{"formula": "solid CuCl", "sg": "F-43m", "case": "etch reaction CuCl(s) + pyridine(g) → CuCl(py)(g) (py = pyridine)", "xc": "ωB97M-V//r2SCAN+rVV10", "remark": "only r2SCAN+rVV10 has a lab check's verdict", "overall reaction energy per atom removed [eV]": 0.46}
{"formula": "BN", "case": "recoiling N atom, h-BN structure, bonded to 3 B, 192-atom cell, 0 K, r2SCAN+rVV10 lattice parameters, PKA direction [0 -1 1 0.32] in four-index notation, 63° off-bond, 1.2 Å impact parameter on the B atom 2.6 Å ahead", "xc": "r2SCAN molecular dynamics", "greatest kinetic energy of any other atom (after a recoil of 11.9 eV) [eV]": 0.6, "greatest kinetic energy of any other atom (after a recoil of 14.3 eV) [eV]": 0.9, "greatest kinetic energy of any other atom (after a recoil of 17.2 eV) [eV]": 1.3, "greatest kinetic energy of any other atom (after a recoil of 20.6 eV) [eV]": 1.7, "greatest kinetic energy of any other atom (after a recoil of 22.6 eV) [eV]": 2.1, "greatest kinetic energy of any other atom (after a recoil of 24.8 eV) [eV]": 1.3}
{"formula": "rock salt Al0.75Sc0.25N with P on 4.17% of the anion sites", "case": "stress-free, one quasi-random Al36Sc12P2N46 cell", "xc": "r2SCAN", "remark": "the same calculation in r2SCAN+rVV10 missed its lab check", "energy relative to the wurtzite phase [meV per formula unit]": 287.8}
{"formula": "MoO2Cl2 on fluorinated hexagonal La2O3(0001) exposing 15.0 F per 100 Å²", "case": "0.83 intact molecules per nm²", "xc": "r2SCAN+rVV10", "remark": "one of several forms of this termination; the surface is metastable, as it has a lower form", "shortest bond from adsorbate Cl to surface La [Å]": 3.30, "shortest bond from adsorbate O to surface La [Å]": 2.62, "shortest bond from adsorbate Mo to surface F [Å]": 2.33, "largest change in Mo-O bond length on adsorption [Å]": 0.031, "largest change in Mo-Cl bond length on adsorption [Å]": 0.029}